Computed values

Y2RbF7 in Cmmm | r2SCAN | modulus of elasticity in shear: 25 GPa | Young's modulus E: 67 GPa
Be2MnF6 in I-42m | r²SCAN+U | ρ: 1.61 g/cm^3 | energy relative to competing phases: 84 meV/atom
MnSr2O3F in I4mm | r2SCAN | magnetization M: 0.00 μB per atom
CaF2·5H2O in P1 | r2SCAN | formation enthalpy: -1.54 eV/atom
FeMnLiCl6 in Pnn2 | r²SCAN+U | volume per atom: 21.2 Å3/atom
Pt3Ru3U2 in Pmmm | r2SCAN | max. atomic moment: 0.91 μB | saturation magnetisation μ_0M_s: 0.01 T | abs(P(EF)): 30 %
bromellite (BeO) | r2SCAN | bulk modulus K: 225 GPa; vs expt.: bulk modulus 224.4 GPa (wurtzite, 298 K, adiabatic, Hill average from single-crystal constants, ultrasonic pulse)
KB5C in Pmc21 | PBE | ρ: 2.47 g/cm^3 | crystal binding energy relative to isolated atoms: 5.83 eV/atom
MnAlO3 in P-1 | r²SCAN+U | max. atomic moment: 3.28 μB | saturation magnetisation μ_0M_s: 0.00 T | magnetic energy difference ΔE = E_other − EFM (lowest-energy other order): -40 meV per magnetic atom
Mo8P5 in Pm | r2SCAN | formation enthalpy: -0.52 eV/atom
InNbF6 in R-3 | HSE06, on r²SCAN's cells | dE_g/dP (HSE06): -327 meV per GPa | dE_g/d(ln V) (HSE06): 5.92 eV
V5O6 in C2/m | r²SCAN+U | ρ: 5.15 g/cm^3